DFT results

With MACE-MPA-0 (machine-learned potential), we obtain for the (001) surface plane of TiO2(B) (space group C2/m) (d_slab = 12.7 Å) a surface energy of 0.3 J/m². In the lab, TiO2 (rutile, P42/mnm) shows a mean surface energy of 2.2 J/m² (calorimetry).
With DFT (PBEsol), we obtain for Mg4SeSTe2 (space group Pm) a transverse speed of sound in a polycrystal of 1.970 km/s and an elastic Debye temperature of 216.4 K.
With DFT (PBEsol), we obtain for the (010) surface of Ni2CuAl3 (space group Cmmm) (12.3 Å film) a density of states within about 0.2 eV of the Fermi level of 0.363 states/eV per atom.
Calculations on the (11-20) surface plane of In2Ga2AlAs5 (space group R3m) (d_slab = 8.3 Å) with DFT (PBEsol) yield a mean distance to the nearest neighbour of 2.475 Å, a distance between the film's outermost nuclei of 7.087 Å and a shortest distance between two atoms of 2.425 Å.
With HSE06@PBE, we obtain for the (010) surface of GaAlAs2 (space group Cm) (4.0 Å film) a computed band gap of 2.6 eV.
Calculations on neutral V_O (next to 2 Ge) in GeSiN2O (space group Cm) (supercell size: 30 atoms) with DFT (PBE) yield a mean outward shift of the defect site's first shell of neighbours of -0.264 Å and a largest shift of a host atom of 0.297 Å.
With DFT (PBEsol), we obtain for Y3SbP2 (space group Immm) a density of states within about 0.4 eV of the Fermi level of 0.172 states/eV per atom, a Drude plasma energy (mean over directions) of 2.631 eV, a resistivity times mean free path, ρλ (mean over directions) of 49.07 10⁻¹⁶ Ω m² and an energy of mixing from YSb and YP in the Fm-3m structure of 54.20 meV/atom.
Calculations on the (001) surface of Ta2WSi6 (space group C222) (19.6 Å film) with DFT (PBEsol) yield a surface energy of 2.5 J/m².
With HSE06@PBE, we obtain for Sb2S3 (space group Pnma) a computed band gap of 1.7 eV. Experimentally, it has a band gap of 1.72 eV (stibnite).
With DFT (PBEsol), we obtain for Te substituting for Br in a sheet of Ca2CuO2Br2 (1 in 8) a lattice constant a of 3.833 Å, a height between the outermost atoms of 5.957 Å, a mean distance from the doped site to its 5 nearest neighbours of 3.037 Å and a change in area per atom of 0.825 %.
With AM05, we obtain for the (010) surface plane of PdNiGeSi (space group P2_1/m) (d_slab = 5.2 Å) a computed band gap of 0.0 eV.
Calculations on the (100) surface plane of LaSi2NbO8 (space group I-4m2) (d_slab = 3.5 Å) with PBE0@PBE yield a computed band gap of 4.2 eV.
Calculations on a two-dimensional (2D) nanosheet of monoclinic GaTe (1 ML) with PBE+D4 (remark: doubtful: the k-mesh, or the interpolation on it, may be too coarse) yield an electron affinity of 3.2 eV.
With DFT (PBEsol), we obtain for the (11-20) surface plane of WSiC2 (space group R3m) (d_slab = 9.3 Å) a work function of 4.7 eV.
With DFT (PBE), we obtain for the (100) surface plane of LiP5 (space group Pna2_1) (d_slab = 10.5 Å) a surface energy of 0.6 J/m².
With DFT (PBE), we obtain for the (110) surface plane of hawleyite (CdS) (d_slab = 16.8 Å) an electron affinity of 4.6 eV. Measurements on CdS (P63mc) find an electron affinity of 4.5 eV.
Calculations on the (0001) surface plane of hcp Ge (d_slab = 12.5 Å) with DFT (PBEsol) yield a work function of 4.2 eV. Experimentally, Ge (cubic, Fd-3m) has a work function of 4.8 eV (300 K).
With DFT (PBE), we obtain for the (010) surface of marcasite FeTe2 (space group Pnnm) (15.4 Å film) a density of states within about 0.2 eV of the Fermi level of 0.604 states/eV per atom, a spin polarisation near the Fermi level of -51.79 % and a largest spin moment on one atom of 1.743 μB.
Calculations on Fe3Ni2 (space group Immm) with MEAM (force field) (remark: doubtful: it relaxed to a cell whose proportions differ from the given one's by over 8%) yield a shear modulus (Hill average) of 58.79 GPa, a Young's modulus (Hill average) of 158.5 GPa, a Poisson's ratio (Hill average) of 0.348, a longitudinal speed of sound in a polycrystal of 5.544 km/s, a transverse speed of sound in a polycrystal of 2.679 km/s and an elastic Debye temperature of 396.6 K. Experiment gives Fe0.60Ni0.40 (alloy, Fm-3m) a shear modulus of 72 GPa (paramagnetic-state modulus).
Calculations on the (110) surface plane of MgZnO2 (space group P4/mmm) (d_slab = 6.4 Å) with PBEsol+U yield an ionization energy of 5.2 eV.
With PET-MAD-S 1.6 (machine-learned potential), we obtain for neutral V_As (next to 3 Al and 1 Ga) in GaAl2As3 (space group Imm2) (30-site supercell, all Δμ = 0 relative to the elemental phases) a formation energy of 4.0 eV.
Calculations on the (001) surface of B20 CoSi (space group P213) (6.6 Å film) with DFT (PBEsol) yield a work function of 4.6 eV. When CoSi (P213) is measured, the work function is 4.87 eV (polycrystal).
Calculations on VNbO4 (space group Imm2) with DFT (PBEsol) yield a density of states within about 0.4 eV of the Fermi level of 0.306 states/eV per atom, a spin polarisation near the Fermi level of 63.80 % and a largest spin moment on one atom of 1.149 μB.
With DFT (PBE), we obtain for Ge_Si in Mo6AlSi (space group Pm-3) (1/4 substitution) a lattice constant a of 4.944 Å, a mean distance from the doped site to its 12 nearest neighbours of 2.779 Å and a change in volume per atom of 0.408 %.